HfSTe in P3m1, 2D sheet, 1 layer thick by PBE => DOS near E_F (about ±0.2 eV) 0.212 states/eV per atom